DFT results

Crystal & Space group & Case & Theory & ⁶⁷Zn quadrupolar coupling constant C$_Q$ [MHz] & Spin-up minus spin-down electron count in the atom's Voronoi cell [electrons] \\
\hline
B4 ZnO & - & nearest-neighbor V$_{\mathrm{Zn}}$–N$_{\mathrm{O}}$ pair, charge +1, spin 1, about C1 symmetry, nucleus: Zn with 3 O at 1.92 to 1.94 Å and 1 N at 2.16 Å, 2.16 Å from the atom with the most spin & r2SCAN on HSE06 geometries & 30.9 & 0.057 \\
indium gallium zinc oxide (InGaZnO$_4$) & P2/m & Ag$_{\mathrm{Ga}}$ defect, Ga and Zn ordered in rows, charge -1, spin 1/2, about Cs symmetry, nucleus: Zn with 5 O at 2.00 to 2.13 Å, 3.12 Å from the atom with the most spin, mean of 2 alike & r2SCAN on HSE06 geometries & -10.5 & -0.001 \\